DFT results

## barium hexagallate in P6_3mc, hexagonal, temperature: 300
Boltzmann equation in PBEsol results
mean relative phonon linewidth at 300 K (BTE, PBEsol): 3.36 %
interband tunnelling share of κ_lat at 300 K (Boltzmann equation, PBEsol functional): 24.19 %